DFT results

Si-site Al substitution at the coincidence interface joining tetragonal WSi₂(110) to Si-terminated 3C-SiC(111), substituting on the most open Si site, one solute atom per 0.71 nm², matched at 4:9 surface cells, rotated by 0.2°, SiC strained by -1.7% and -2.5% by r2SCAN (remark: not checked against measurements; an idealized interface, with no sites tried inside the SiC) → E_seg relative to a substitutional site in bulk WSi₂ (negative if bound) 0.58 eV
Co substituting for W at the coincidence interface of tetragonal WSi₂(110) with Ti-terminated TiN(111), one solute atom per 0.71 nm², matched at 4:9 surface cells, rotated by 0.2°, TiN strained by 1.2% and 0.4% by PBEsol (remark: not checked against measurements; an idealized interface, with no sites tried inside the TiN) → minimum segregation energy over all sites, relative to a substitutional site in bulk WSi₂ (negative if bound) -2.09 eV